Computed values

DFT-PBEsol gives Al₃AsP₄Sb₂ (R3m) a formation energy from the elements of -0.1 eV/atom.